With GGA-PBEsol, we obtain for an atomically thin sheet of Sc6Se3TeS5 an average nearest-neighbor distance of 2.575 Å, a z_max − z_min of the atomic positions of 6.398 Å, an a-axis lattice constant of 6.487 Å, a mean Te–neighbor distance (3 nearest neighbors) of 2.797 Å and a mean S–neighbor distance (3 nearest neighbors) of 2.605 Å.